Computed values

Within r²SCAN, interstitial F at the metastable form of the coincidence interface of tetragonal MoSi2(110) with O-terminated α-quartz SiO2(0001) (lowest-energy site, one solute atom per 1.59 nm², 9:7 surface unit cell match, twist angle 19°, SiO2 strain 4.4% and 4%) (remark: an idealized interface, with no sites tried inside the SiO2; the partner has distorted; the clean interface may be only metastable; the host has moments that may be an artifact) is found to have a nearest Si neighbour distance from the F solute of 1.72 Å, a nearest Mo neighbour distance from the F solute of 2.25 Å, a Bader charge of the F solute of -0.88 e and a fluorine solute atomic volume from Voronoi analysis of 15.2 Å³.
F in an interstitial site at the commensurate B20 CoSi(001)/TiN(111) interface with N termination on the TiN side (lowest-energy site, one solute atom per 1.15 nm², 6:15 surface unit cell match, twist angle 0°, TiN strain 1.5% and -2.4%) was studied in r²SCAN (remark: an idealized interface, with no sites tried inside the TiN; may not be fully relaxed; the host has moments that may be an artifact; the interface was relaxed in a higher electronic state), where its nearest Si neighbour distance from the F solute equals 1.88 Å, its nearest Co neighbour distance from the F solute equals 2.13 Å, its nearest N neighbour distance from the F solute equals 2.39 Å, its Bader charge of the F solute equals -0.85 e, its Hirshfeld magnetic moment of the fluorine solute equals 0.01 μB and its fluorine solute atomic volume from Voronoi analysis equals 10.2 Å³.
interstitial F at the coherent interface of C54 TiSi2(001) with O-terminated α-quartz SiO2(0001) (most stable site, one solute atom per 0.59 nm², matched at 1:1 surface cells, rotated by 0.1°, SiO2 strained by -2.9% and -3.4%, with a the shortest axis and c the longest) was studied in r²SCAN (remark: an idealized interface, with no sites tried inside the SiO2), where its nearest Si neighbour distance from the F solute equals 1.66 Å, its Bader charge of the F solute equals -0.91 e and its fluorine solute atomic volume from Voronoi analysis equals 16.5 Å³.
Within r²SCAN, the (111) twin boundary of MnP-structure NiSi doped with F on an interstitial site (most favorable segregation site, 1 solute per 1.14 nm²) is found to have a nearest Si neighbour distance from the F solute of 1.76 Å, a nearest Ni neighbour distance from the F solute of 2.15 Å, a Bader charge of the F solute of -0.99 e and a fluorine solute atomic volume from Voronoi analysis of 13.2 Å³.